Simulation summary

Within rev-vdW-DF2//r2SCAN+rVV10, the reaction O-Hf(MeCp)2(OMe)* + NH3 → O-Hf(MeCp)2(NH2)* + MeOH (co-reactant's ligand exchange; following O-H* + Hf(MeCp)2Me(OMe) → O-Hf(MeCp)2(OMe)* + CH4; the grafted Hf is bonded to one O of the surface) on α-cristobalite SiO2(101) with 4.9 single silanols per nm² (1.63 nm² cell) (remark: r2SCAN+rVV10 missed its lab check on barriers; a higher saddle may lie on the way; a lower path may exist) is found to have an energy barrier measured from the adsorbed state of 1.40 eV, a transition-state energy relative to the separated reactants of 0.90 eV and an Eb,rev from an intermediate state of 0.96 eV. The reaction Si-H* + Hf(NEtMe)4 → Si-Hf(NEtMe)3* + HNEtMe (ligand exchange on a hydrogen-ended surface) on Si(100)-(2×1):H, one H per surface dimer atom (1.18 nm² cell) was studied in ωB97M-V//r2SCAN+rVV10 (remark: not checked against measurements; a lower path may exist; crowded by its periodic images), where its energy barrier measured from the adsorbed state equals 0.87 eV, its transition-state energy relative to the separated reactants equals -0.12 eV and its ΔE‡_rev (adsorbed products) equals 0.41 eV. The etch step (*Ge)2(*GeH)SiH + H2O(g) → (*Ge)2SiH(OH) + *GeH2 (H2O breaking the Si-Ge dimer bond) on Si0.5Ge0.5(100)-(2×1), with one H on each dimer atom (at a site where one Si atom starts bonded to H at 1.49, Ge at 2.38, Ge at 2.39, Ge at 2.44 Å, 1.22 nm² cell) was studied in RPBE//r2SCAN+rVV10 (remark: r2SCAN+rVV10 missed its lab check on barriers; one random arrangement of the alloy), where its energy barrier from the adsorbed state equals 1.22 eV, its transition-state energy relative to the separated reactants equals 1.32 eV, its backward reaction barrier equals 1.48 eV and its Ea,overall (largest rise from any state to a later one) equals 1.32 eV.